DFT results

| Compound | Space group | Case | Functional | Remark | Result |
|---|---|---|---|---|---|
| CoLiN | Pmn2<sub>1</sub> | (010)-plane biaxial strain: +4.5% | mBEEF | - | volume per atom 9.6 Å³ per atom |
| GaTlZnSe<sub>2</sub>Te<sub>2</sub> | C2 | - | LDA | doubtful: it includes the strain energy of another functional's geometry | formation energy from the elements -0.33 eV atom⁻¹ |
| Zn2Hg2SSe3 | P3m1 | - | r2SCAN+rVV10 | doubtful: it includes the strain energy of another functional's geometry | formation energy from the elements -0.51 eV atom⁻¹ |
| ZnV<sub>4</sub>C<sub>2</sub>As | P-6m2 | - | r2SCAN-L | - | volume per atom 12.0 Å³ per atom |